{"compound": "scheelite-type calcium selenate", "system": "holes in the valence band", "method": "r²SCAN + spin-orbit coupling", "remark": "The holes are so heavy that they may hop rather than move in bands, which the calculation assumes", "thermopower S with 1e+18 carriers/cm³ at 900 K [μV K⁻¹]": 900, "thermopower S with 1e+19 carriers/cm³ at 900 K [μV K⁻¹]": 701, "thermopower S with 1e+20 carriers/cm³ at 900 K [μV K⁻¹]": 503, "thermopower S with 1e+21 carriers/cm³ at 900 K [μV K⁻¹]": 304}
{"compound": "HgO4Zn3", "space_group": "Pmn21", "system": "electron carriers", "method": "r²SCAN + spin-orbit coupling", "remark": "The undoped crystal's own electrons and holes change the coefficient by 10 μV/K or more up to 10¹⁸ per cm³ at 300 K, up to 10¹⁹ at 600 K and up to 10¹⁹ at 900 K, and the second set's often at heavier doping and lower temperature too. Those values hang on the gap, and on giving electrons and holes the same relaxation time. r2SCAN usually makes a gap too narrow. HSE06 gives these bands a gap of 1.22 eV", "thermopower S with 1e+18 carriers/cm³ at 900 K [μV K⁻¹]": -96, "thermopower S with 1e+19 carriers/cm³ at 900 K [μV K⁻¹]": -104, "thermopower S with 1e+20 carriers/cm³ at 900 K [μV K⁻¹]": -77}
{"compound": "wurtzite magnesium telluride", "system": "holes in the valence band", "method": "r²SCAN + spin-orbit coupling", "thermopower S with 1e+18 carriers/cm³ at 900 K [μV K⁻¹]": 700, "thermopower S with 1e+19 carriers/cm³ at 900 K [μV K⁻¹]": 502, "thermopower S with 1e+20 carriers/cm³ at 900 K [μV K⁻¹]": 306, "thermopower S with 1e+21 carriers/cm³ at 900 K [μV K⁻¹]": 131}
{"compound": "rock-salt cadmium sulphide", "space_group": "Fm-3m", "system": "electron carriers", "method": "HSE06 + spin-orbit coupling", "thermopower S with 1e+18 carriers/cm³ at 900 K [μV K⁻¹]": -536, "thermopower S with 1e+19 carriers/cm³ at 900 K [μV K⁻¹]": -350, "thermopower S with 1e+20 carriers/cm³ at 900 K [μV K⁻¹]": -166}
{"compound": "AsCuSr", "space_group": "P63/mmc", "system": "electron carriers", "method": "HSE06 + spin-orbit coupling", "thermopower S with 1e+18 carriers/cm³ at 900 K [μV K⁻¹]": 105, "thermopower S with 1e+19 carriers/cm³ at 900 K [μV K⁻¹]": -218, "thermopower S with 1e+20 carriers/cm³ at 900 K [μV K⁻¹]": -331, "thermopower S with 1e+21 carriers/cm³ at 900 K [μV K⁻¹]": -158}
{"compound": "Ba3Ga3TaSi2O14", "space_group": "P321", "system": "electrons", "method": "r²SCAN + spin-orbit coupling", "thermopower S with 1e+18 carriers/cm³ at 900 K [μV K⁻¹]": -636, "thermopower S with 1e+19 carriers/cm³ at 900 K [μV K⁻¹]": -439, "thermopower S with 1e+20 carriers/cm³ at 900 K [μV K⁻¹]": -250, "thermopower S with 1e+21 carriers/cm³ at 900 K [μV K⁻¹]": -94}
{"compound": "As2CuYZn", "space_group": "P3m1", "system": "holes in the valence band", "method": "HSE06 + spin-orbit coupling", "thermopower S with 1e+18 carriers/cm³ at 900 K [μV K⁻¹]": 58, "thermopower S with 1e+19 carriers/cm³ at 900 K [μV K⁻¹]": 211, "thermopower S with 1e+20 carriers/cm³ at 900 K [μV K⁻¹]": 178}
{"compound": "Cu2ZnSiTe2Se2", "space_group": "Fmm2", "system": "electrons", "method": "r²SCAN + spin-orbit coupling", "remark": "The undoped crystal's own electrons and holes change the coefficient by 10 μV/K or more up to 10¹⁸ per cm³ at 600 K and up to 10¹⁹ at 900 K, and the second set's often at heavier doping and lower temperature too. Those values hang on the gap, and on giving electrons and holes the same relaxation time. r2SCAN usually makes a gap too narrow. HSE06 gives these bands a gap of 0.85 eV", "thermopower S with 1e+18 carriers/cm³ at 900 K [μV K⁻¹]": -94, "thermopower S with 1e+19 carriers/cm³ at 900 K [μV K⁻¹]": -194, "thermopower S with 1e+20 carriers/cm³ at 900 K [μV K⁻¹]": -143}
{"compound": "Ag2AsCuS4", "space_group": "I-4", "system": "electron carriers", "method": "r²SCAN + spin-orbit coupling", "remark": "The undoped crystal's own electrons and holes change the coefficient by 10 μV/K or more up to 10¹⁸ per cm³ at 600 K and up to 10¹⁹ at 900 K, and the second set's often at heavier doping and lower temperature too. Those values hang on the gap, and on giving electrons and holes the same relaxation time. r2SCAN usually makes a gap too narrow. HSE06 gives these bands a gap of 1.34 eV", "thermopower S with 1e+18 carriers/cm³ at 900 K [μV K⁻¹]": -214, "thermopower S with 1e+19 carriers/cm³ at 900 K [μV K⁻¹]": -281, "thermopower S with 1e+20 carriers/cm³ at 900 K [μV K⁻¹]": -187, "thermopower S with 1e+21 carriers/cm³ at 900 K [μV K⁻¹]": -104}
{"compound": "cristobalite-type phosphorus oxynitride", "space_group": "I212121", "system": "holes in the valence band", "method": "HSE06 + spin-orbit coupling", "thermopower S with 1e+18 carriers/cm³ at 900 K [μV K⁻¹]": 745, "thermopower S with 1e+19 carriers/cm³ at 900 K [μV K⁻¹]": 547, "thermopower S with 1e+20 carriers/cm³ at 900 K [μV K⁻¹]": 351, "thermopower S with 1e+21 carriers/cm³ at 900 K [μV K⁻¹]": 172}
{"compound": "La3O8Re", "space_group": "Cmcm", "system": "electron carriers", "method": "HSE06 + spin-orbit coupling", "thermopower S with 1e+18 carriers/cm³ at 900 K [μV K⁻¹]": -771, "thermopower S with 1e+19 carriers/cm³ at 900 K [μV K⁻¹]": -572, "thermopower S with 1e+20 carriers/cm³ at 900 K [μV K⁻¹]": -374, "thermopower S with 1e+21 carriers/cm³ at 900 K [μV K⁻¹]": -178}
{"compound": "β-Ge2Hg3K2S8", "system": "holes in the valence band", "method": "r²SCAN + spin-orbit coupling", "thermopower S with 1e+18 carriers/cm³ at 900 K [μV K⁻¹]": 631, "thermopower S with 1e+19 carriers/cm³ at 900 K [μV K⁻¹]": 433, "thermopower S with 1e+20 carriers/cm³ at 900 K [μV K⁻¹]": 243, "thermopower S with 1e+21 carriers/cm³ at 900 K [μV K⁻¹]": 98}
{"compound": "As4HfPd4Zr2", "space_group": "Pm", "system": "holes in the valence band", "method": "HSE06 + spin-orbit coupling", "thermopower S with 1e+18 carriers/cm³ at 900 K [μV K⁻¹]": 2, "thermopower S with 1e+19 carriers/cm³ at 900 K [μV K⁻¹]": 2, "thermopower S with 1e+20 carriers/cm³ at 900 K [μV K⁻¹]": 8, "thermopower S with 1e+21 carriers/cm³ at 900 K [μV K⁻¹]": 37}
{"compound": "Ba2HfO6Pd", "space_group": "Fm-3m", "system": "electron carriers", "method": "HSE06 + spin-orbit coupling", "thermopower S with 1e+18 carriers/cm³ at 900 K [μV K⁻¹]": -775, "thermopower S with 1e+19 carriers/cm³ at 900 K [μV K⁻¹]": -576, "thermopower S with 1e+20 carriers/cm³ at 900 K [μV K⁻¹]": -378, "thermopower S with 1e+21 carriers/cm³ at 900 K [μV K⁻¹]": -184}
{"compound": "Rb4Mg3H10", "space_group": "Cmce", "system": "electrons", "method": "r²SCAN + spin-orbit coupling", "thermopower S with 1e+18 carriers/cm³ at 900 K [μV K⁻¹]": -654, "thermopower S with 1e+19 carriers/cm³ at 900 K [μV K⁻¹]": -457, "thermopower S with 1e+20 carriers/cm³ at 900 K [μV K⁻¹]": -265, "thermopower S with 1e+21 carriers/cm³ at 900 K [μV K⁻¹]": -102}
{"compound": "LiBrO4·3H2O", "space_group": "P63mc", "system": "holes in the valence band", "method": "r²SCAN + spin-orbit coupling", "thermopower S with 1e+18 carriers/cm³ at 900 K [μV K⁻¹]": 827, "thermopower S with 1e+19 carriers/cm³ at 900 K [μV K⁻¹]": 629, "thermopower S with 1e+20 carriers/cm³ at 900 K [μV K⁻¹]": 431, "thermopower S with 1e+21 carriers/cm³ at 900 K [μV K⁻¹]": 236}
{"compound": "In4P4SZn", "space_group": "R3m", "system": "electron carriers", "method": "HSE06 + spin-orbit coupling", "thermopower S with 1e+18 carriers/cm³ at 900 K [μV K⁻¹]": -370, "thermopower S with 1e+19 carriers/cm³ at 900 K [μV K⁻¹]": -186, "thermopower S with 1e+20 carriers/cm³ at 900 K [μV K⁻¹]": -70}
{"compound": "lithium trihydrogen selenite (Li(H2SeO3)(HSeO3))", "space_group": "Pc", "system": "electron carriers", "method": "HSE06 + spin-orbit coupling", "thermopower S with 1e+18 carriers/cm³ at 900 K [μV K⁻¹]": -753, "thermopower S with 1e+19 carriers/cm³ at 900 K [μV K⁻¹]": -555, "thermopower S with 1e+20 carriers/cm³ at 900 K [μV K⁻¹]": -358, "thermopower S with 1e+21 carriers/cm³ at 900 K [μV K⁻¹]": -166}
{"compound": "AgLa2OP2", "space_group": "C2/m", "system": "electron carriers", "method": "HSE06 + spin-orbit coupling", "thermopower S with 1e+18 carriers/cm³ at 900 K [μV K⁻¹]": -61, "thermopower S with 1e+19 carriers/cm³ at 900 K [μV K⁻¹]": -329, "thermopower S with 1e+20 carriers/cm³ at 900 K [μV K⁻¹]": -215, "thermopower S with 1e+21 carriers/cm³ at 900 K [μV K⁻¹]": -70}
{"compound": "NaYTiO4", "space_group": "Pbcm", "system": "electrons", "method": "r²SCAN + spin-orbit coupling", "thermopower S with 1e+18 carriers/cm³ at 900 K [μV K⁻¹]": -668, "thermopower S with 1e+19 carriers/cm³ at 900 K [μV K⁻¹]": -470, "thermopower S with 1e+20 carriers/cm³ at 900 K [μV K⁻¹]": -272, "thermopower S with 1e+21 carriers/cm³ at 900 K [μV K⁻¹]": -85}
{"compound": "As2OSr4", "space_group": "I4/mmm", "system": "electron carriers", "method": "r²SCAN + spin-orbit coupling", "thermopower S with 1e+18 carriers/cm³ at 900 K [μV K⁻¹]": -508, "thermopower S with 1e+19 carriers/cm³ at 900 K [μV K⁻¹]": -312, "thermopower S with 1e+20 carriers/cm³ at 900 K [μV K⁻¹]": -140}
{"compound": "Ag5F8Sc", "space_group": "C2", "system": "holes in the valence band", "method": "r²SCAN + spin-orbit coupling", "remark": "The undoped crystal's own electrons and holes change the coefficient by 10 μV/K or more up to 10¹⁹ per cm³ at 900 K, and the second set's often at heavier doping and lower temperature too. Those values, of which some even have their sign reversed, hang on the gap, and on giving electrons and holes the same relaxation time. r2SCAN usually makes a gap too narrow. HSE06 gives these bands a gap of 2.71 eV; The holes are so heavy that they may hop rather than move in bands, which the calculation assumes", "thermopower S with 1e+18 carriers/cm³ at 900 K [μV K⁻¹]": -332, "thermopower S with 1e+19 carriers/cm³ at 900 K [μV K⁻¹]": 628, "thermopower S with 1e+20 carriers/cm³ at 900 K [μV K⁻¹]": 468, "thermopower S with 1e+21 carriers/cm³ at 900 K [μV K⁻¹]": 270}
{"compound": "AuIrSe2", "space_group": "R-3m", "system": "electron carriers", "method": "HSE06 + spin-orbit coupling", "thermopower S with 1e+18 carriers/cm³ at 900 K [μV K⁻¹]": -668, "thermopower S with 1e+19 carriers/cm³ at 900 K [μV K⁻¹]": -471, "thermopower S with 1e+20 carriers/cm³ at 900 K [μV K⁻¹]": -277, "thermopower S with 1e+21 carriers/cm³ at 900 K [μV K⁻¹]": -119}
{"compound": "LiSr2ReO6", "space_group": "I4/m", "system": "holes", "method": "r²SCAN + spin-orbit coupling", "thermopower S with 1e+18 carriers/cm³ at 900 K [μV K⁻¹]": 879, "thermopower S with 1e+19 carriers/cm³ at 900 K [μV K⁻¹]": 681, "thermopower S with 1e+20 carriers/cm³ at 900 K [μV K⁻¹]": 483, "thermopower S with 1e+21 carriers/cm³ at 900 K [μV K⁻¹]": 285}